Computed values

Crystal & Space group & System & Method & Remark & Calculated energy band gap [eV] & measured \\
\hline
Sr$_{2}$ScBiO$_{6}$ & No. 123 & - & HSE06 & doubtful: the step to a band edge, which was taken from another method's bands, may not hold here & 0.87 & - \\
TiO$_{2}$ (titanium dioxide) & No. 136 & at the lattice parameters of GeO$_{2}$ & PBE0 & - & 4.23 & unstrained TiO2 (rutile, P42/mnm): band gap = 3.0 eV \\
GeZrTi$_{2}$O$_{8}$ & No. 119 & at the lattice parameters of HfZrTi$_{2}$O$_{8}$ & PBE & - & 1.10 & - \\
B1 silver bromide & - & - & GW (G₀W₀@PBE) & - & 1.80 & band gap = 2.71 eV (single crystal, indirect, cryogenic temperature) \\
Co2Pd & I4/mcm & - & PBEsol & - & 0.00 & - \\
KAsO$_{2}$ (potassium arsenite) & No. 166 & - & LAK & - & 0.74 & - \\
orthorhombic thallium chloride & - & - & HSE03 & - & 3.22 & TlCl (cubic, Pm-3m): band gap = 3.2 eV \\
HfIr2NiSi4 & Pm & -0.8% biaxial strain in the (010) plane & PBE & - & 0.00 & - \\
GeSi$_{7}$ & No. 215 & - & PBEsol & - & 0.30 & - \\
Mn$_{2}$PAs & No. 26 & (001) in-plane biaxial strain of -1.5% & PBE & - & 0.00 & - \\
AuScTe$_{2}$ & No. 164 & - & r2SCAN & doubtful: the gap is so narrow that the bands may be crossed or inverted & 0.03 & - \\
TaMoS$_{4}$ & No. 8 & (100) in-plane biaxial strain of -0.75% & PW91 & - & 0.00 & - \\